Simulation summary

Mg$_2$ZnO$_3$ (Immm, #71) / AFQMC on cohesion (with the RPA's size correction) / AFQMC atomization energy per atom: 4.69 eV/atom / relative correlation contribution to the cohesive energy: 33 %
orthorhombic MgSiO$_3$ perovskite / AFQMC on cohesion (with the RPA's size correction) / AFQMC atomization energy per atom: 5.84 eV/atom / relative correlation contribution to the cohesive energy: 33 %
ScAlO3 (R3c) / AFQMC on cohesion (with the RPA's size correction) / AFQMC atomization energy per atom: 6.71 eV/atom / relative correlation contribution to the cohesive energy: 30 %
defect chalcopyrite ZnGa$_2$Se$_4$ / AFQMC on cohesion (with the RPA's size correction) / AFQMC atomization energy per atom: 3.31 eV/atom / relative correlation contribution to the cohesive energy: 42 %